compound, space group, expt., method, result
lithium tetrathiophosphate, I4̄2m, -, r²SCAN, crystal density 1.91 g/cc; ΔE vs. competing phases 10 meV per atom; E_coh 3.56 eV per atom
L21 Ni₂TiGa, -, -, r²SCAN, crystal density 7.87 g/cc; ΔE vs. competing phases -41 meV per atom; E_coh 4.76 eV per atom; density of states at the Fermi level 0.84 per eV per atom
Ba₂Sn₃O₈, C2/m, -, r²SCAN, crystal density 5.98 g/cc; ΔE vs. competing phases 46 meV per atom; E_coh 5.09 eV per atom
Sr₃Ir₂O₇, P2/c, -, r²SCAN, crystal density 7.94 g/cc; ΔE vs. competing phases 31 meV per atom; E_coh 5.32 eV per atom
Sr₂PdGa, R3m, -, optB86b-vdW, crystal density 4.43 g/cc; ΔE vs. competing phases 37 meV per atom; density of states at the Fermi level 0.88 per eV per atom
In2WO6, P321, -, r²SCAN, crystal density 7.66 g/cc; E_coh 5.36 eV per atom
Y₅Sn₄, Pnma, -, r²SCAN, crystal density 5.97 g/cc; ΔE vs. competing phases -11 meV per atom; E_coh 4.63 eV per atom; density of states at the Fermi level 0.47 per eV per atom
W₃Te₂, I4/mmm, -, optB86b-vdW, crystal density 13.17 g/cc; ΔE vs. competing phases 350 meV per atom; density of states at the Fermi level 0.66 per eV per atom
beta-AgVO3, Cm, AgVO3 (orthorhombic): density = 5200 kg/m³, r²SCAN, crystal density 5.51 g/cc; ΔE vs. competing phases -11 meV per atom; E_coh 5.07 eV per atom
RbBa₄Sb₃O, I4/mcm, -, r2SCAN+rVV10, crystal density 5.11 g/cc; ΔE vs. competing phases -29 meV per atom; E_coh 3.90 eV per atom
LiPr₃Rh₃, Cmcm, -, r²SCAN, crystal density 7.96 g/cc; ΔE vs. competing phases 10 meV per atom; density of states at the Fermi level 0.66 per eV per atom
Ho2MoC2, P42/mnm, -, r²SCAN, crystal density 9.38 g/cc; ΔE vs. competing phases 1 meV per atom; density of states at the Fermi level 0.37 per eV per atom
Sb₂AsSe₂, C2/m, -, r2SCAN+rVV10, crystal density 5.01 g/cc; ΔE vs. competing phases 154 meV per atom; E_coh 2.86 eV per atom; density of states at the Fermi level 0.27 per eV per atom
Cu₂ZnGeTe₄, I4̄2m, "density = 6.067 g/cm³ (stannite, 300 K, X-ray)", r2SCAN+rVV10, crystal density 6.01 g/cc; ΔE vs. competing phases 14 meV per atom; E_coh 3.21 eV per atom; density of states at the Fermi level 0.04 per eV per atom
TaAs, I41md, -, r²SCAN, crystal density 12.26 g/cc; ΔE vs. competing phases -53 meV per atom; E_coh 6.01 eV per atom; density of states at the Fermi level 0.04 per eV per atom
TiPt₁₂In₃, P4/mmm, -, r²SCAN, crystal density 17.86 g/cc; ΔE vs. competing phases 0 meV per atom; E_coh 5.58 eV per atom; density of states at the Fermi level 0.68 per eV per atom